DFT results

Within r2SCAN+rVV10, Li2Ti2Sb2O (I4/mmm) is found to have a bulk modulus B of 61 GPa. HfVIr(112) surface (Cmcm) was studied in r2SCAN meta-GGA, where its specific surface energy equals 2.73 J m⁻². Within r2SCAN+rVV10, chalcopyrite copper thiogallate is found to have an elongation of the Wulff polyhedron of 1.18, a flatness of the Wulff construction of 1, a fractional area of the dominant set of symmetry-equivalent faces on the Wulff polyhedron of 42 %, a mean specific surface energy of the Wulff polyhedron of 0.74 J m⁻², a nanoparticle formation energy (size 5 nm) of -0.602 eV/atom and an equilibrium morphology sphericity of 0.93. Within r2SCAN meta-GGA, Mn2Se3 (R-3) is found to have a modulus of rigidity (G) of 23 GPa and a Young's modulus of 59 GPa. Within r2SCAN meta-GGA, PtTl3 (P6322) is found to have a modulus of rigidity (G) of 9 GPa and a Young's modulus of 25 GPa. chalcopyrite CuBSe2 (I-42d) was studied in a fit to the RPA's screening (on r2SCAN's bands), where its inverse screening length μ equals 1.32 Å⁻¹. La2AgAl3 (R-3m) was studied in r2SCAN meta-GGA, where its volume per atom equals 22.3 Å^3/atom. Within r2SCAN+rVV10, La2GaTe (R-3m) is found to have a net magnetization of 0.00 Bohr magnetons per atom. PbSn(BO3)2 (R-3) was studied in HSE06 hybrid DFT, where its calculated electronic band gap equals 5.00 eV. ScInS3 (P-1) was studied in r2SCAN+rVV10, where its volume per atom equals 22.7 Å^3/atom. Within r2SCAN meta-GGA, La3Ag5Zn6(123) surface (Immm) is found to have a r2SCAN-calculated adsorption energy E_ads for H2O of -0.86 eV, a r2SCAN-calculated adsorption energy E_ads for NH3 of -0.94 eV and a H2O adsorption energy minus NH3 adsorption energy with the r2SCAN meta-GGA functional of 0.082 eV. Within G0W0@r2SCAN, Al5C3N (P63/mmc) is found to have a calculated direct QP gap (G₀W₀+SOC) of 3.40 eV and a calculated difference between the direct and fundamental band gaps (G0W0+SOC) of 0.74 eV. AgCd2InS4 (Cm) was studied in r2SCAN meta-GGA, where its formation energy per atom equals -0.67 eV/atom. Within an optimally tuned hybrid (PBE-based, with a spin-orbit correction), SrCa2O3 (P-3m1) is found to have an offset of the lowest direct gap above the band gap, calculated with the optimally tuned hybrid of 0.31 eV. The (201) surface of Tm3HfN4 (Cmmm) was studied in r2SCAN meta-GGA, where its work function equals 1.82 eV. Within r2SCAN meta-GGA, YZrRu2(110) surface (P4/mmm) is found to have a specific surface energy of 1.98 J m⁻².